Task: estimate the DFT (r2SCAN) result for B3CuNb3 in #63.
Answer: B0 253 GPa